- MoReS4 (Pm), sheet, 1 layer: r2SCAN+D3(BJ)-ATM cleavage energy Ecl 0.32 J/m^2
- CdSbO2F (P2_1/m, #11), two-dimensional (2D) nanosheet, 2L: r2SCAN+D4 cleavage energy Ecl 1.20 J/m^2
- TlMoOCl4 (C2, #5), two-dimensional (2D) nanosheet, layer number N = 1: r2SCAN+rVV10 cleavage energy Ecl 0.24 J/m^2
- Mo2WSe4Te2 (Cm, #8), two-dimensional (2D) nanosheet, layer number N = 1: PET-OMat-S+D3(BJ) (machine-learned potential) cleavage energy Ecl 0.57 J/m^2
- Sb6SSe3Te5 (Cm, #8), two-dimensional (2D) nanosheet, 2L: r2SCAN+D4 cleavage energy Ecl 0.24 J/m^2
- CrPO5 (P4/n, #85), two-dimensional (2D) nanosheet, 2L: r2SCAN+rVV10 cleavage energy Ecl 0.45 J/m^2
- ordered ReS1.5Se0.5 (P-1, #2), two-dimensional (2D) nanosheet, layer number N = 1: MACE-MPA-0+D3(BJ) (machine-learned potential) cleavage energy Ecl 0.56 J/m^2
- Nb2Sn3S10 (C2/m), sheet, 2 layers: PET-MAD-S 1.6+D3(BJ) (machine-learned potential) cleavage energy Ecl 0.36 J/m^2